Computed values

With LDA on r2SCAN+rVV10 geometries, we obtain for a shorted capacitor of wurtzite Al0.67Sc0.33N (0001) between Al(111) electrodes (8 cation planes thick, ordered alloy with zigzag chains of the rarer cation, fcc Al strained to fit the film, abrupt single-domain model, with 1/3 N removed and 1/3 O added for each outermost cation at its top interface, polarized away from the top interface) (remark: not checked against measurements) an out-of-plane electric field in the film (negative if it opposes the polarization) of 1.3 MV/cm.

Calculations on (Mg, Mo)-codoped w-GaN with Mg on 6.25% and Mo on 2.08% of cation sites (fully relaxed Ga$_{44}$Mg$_{3}$MoN$_{48}$ supercell, one special quasi-random structure) with r2SCAN+rVV10 yield a mean Bader charge of Ga of 1.66 e, a mean Bader charge of Mg of 1.70 e, a mean Bader charge of Mo of 2.26 e and a mean Bader charge of N of -1.68 e.